Q: What does r2SCAN meta-GGA give for α-SnS (Pnma)?
A: The longest S bond length in the first coordination shell is 2.643 angstrom.

Task: estimate the DFT (PBEsol) result for Al<sub>3</sub>Cu<sub>2</sub>Y (P6/mmm) (sheared by +4.5% between the [0001] and [11-20] axes) (remark: without LO-TO splitting).
Answer: maximum zone-center phonon frequency (no LO-TO splitting) 472 cm-1